Calculated properties

MgSrBa2 (P4/mmm, No. 123), (110) facet, d_slab = 15.3 Å | PBEsol | theoretical band gap 0.00 eV
Na2ZrCl6 (R-3), sheet, 4 layers | r²SCAN+D3(BJ)-ATM | theoretical band gap 4.11 eV
Zn5Pt6Zr (Cmmm, No. 65), (010) facet, d_slab = 6.0 Å | HSE06 | theoretical band gap 0.00 eV
Cs2TlVSe4 (I-42m), (100) surface, 12.7 Å film | PBEsol | theoretical band gap 1.36 eV
La2PbO5 (Pbam) | GW (G0W0 from PBE) | theoretical band gap 1.69 eV
Al3Ga2InP6 (C2, No. 5) | HSE06 | theoretical band gap 2.29 eV
HfTiN2 (P-3m1), (10-10) surface, 3.6 Å film | r²SCAN | theoretical band gap 0.00 eV
PdIr (Fddd, No. 70) | PBEsol+DMFT | theoretical band gap 0.00 eV
FeCrSi (F-43m, No. 216), (110) facet, d_slab = 9.4 Å | LDA | theoretical band gap 0.00 eV
Hf2ZnC (Cmcm) | r²SCAN+SOC | theoretical band gap 0.00 eV
Au2Nb (P6/mmm, No. 191), (10-10) facet, d_slab = 4.0 Å | r²SCAN | theoretical band gap 0.00 eV
TaRuAu (I4mm), (110) surface, 11.7 Å film | MGGAC | theoretical band gap 0.00 eV
AgInBaSSe2 (Cmcm, No. 63) | MS0 | theoretical band gap 0.62 eV
Hf6MnVN2 (Amm2) | PBEsol | theoretical band gap 0.00 eV
LaZnRhGe2 (I-4m2), (100) surface, 6.2 Å film | BEEF-vdW | theoretical band gap 0.00 eV
Ni4RhCoSi6 (I4/mmm, No. 139) | WC | theoretical band gap 0.00 eV
pyrite-type PbO2 (Pa-3), (110) surface, 7.6 Å film | HSE06 | theoretical band gap 0.93 eV; vs measured: bulk PbO2 (β, P42/mnm): optical gap 1.7 eV
lithium metaplumbate, (010) thin film, around 14 angstroms thick, outermost lead swapped out for zirconium | HISS+SOC | theoretical band gap 2.60 eV
B1 americium phosphide | HSE06 | theoretical band gap 0.00 eV
TaNiP (Pnma), (010) surface, 7.1 Å film | PBEsol | theoretical band gap 0.00 eV
Ra2YMoO6 (Fm-3m) | HISS | theoretical band gap 0.00 eV
SrRh2B2 (Fddd), (010) surface, 4.7 Å film | HSE06 | theoretical band gap 0.00 eV
Ta2Ge (Pnma, No. 62), (100) facet, d_slab = 6.8 Å | HSE06 | theoretical band gap 0.00 eV; vs measured: bulk Ta2Ge (phase not stated): band gap 0 eV (a metal, no gap)
Re2S3Se (P-1, No. 2), two-dimensional (2D) nanosheet, 1-layer | N12-SX | theoretical band gap 1.84 eV
Zr6GeBi2 (P-62m, No. 189), (10-10) facet, d_slab = 19.8 Å | HSE06 | theoretical band gap 0.00 eV
SnTaZr2Se8 (Pm, No. 6) | rVV10 | theoretical band gap 0.00 eV
ZnAg2La6 (P-3m1, No. 164) | HSE06 | theoretical band gap 0.00 eV
Mg2ZrO4 (C2/m), (010) surface, 6.6 Å film | HSE06 | theoretical band gap 4.54 eV
Cd2Zn2Pd4PtNi3Sc4 (Fmm2, No. 42) | SG4 | theoretical band gap 0.00 eV
CuWTa2 (P4/mmm, No. 123), (110) facet, d_slab = 11.5 Å | HSE03 | theoretical band gap 0.00 eV
MgK2GeS4 (I-42m, No. 121), (100) facet, d_slab = 3.8 Å | r²SCAN | theoretical band gap 3.24 eV
CuAgScY, (110) thin film, around 10 angstroms thick, outermost yttrium swapped out for lutetium | HSE12 | theoretical band gap 0.00 eV